MgO(100) (clean surface), surface Mg atom (bonded to 5 O, and to O of the adsorbate; 0.1 Å above the adsorbate-free surface's top heavy atom; one of 2 alike) beside reacted HCOOH (split into CHO2 (on Mg) and H (on O)), coverage 0.71 per nm² by r²SCAN ΔSCF on r²SCAN+rVV10 geometries (remark: other products may be lower) => Mg 2p3/2 relative binding energy (substrate line set to zero) 0.70 eV, initial-state component of the Mg 2p3/2 binding energy shift with respect to the substrate line 0.41 eV, final-state (screening) contribution to the Mg 2p3/2 binding energy shift from the substrate line 0.29 eV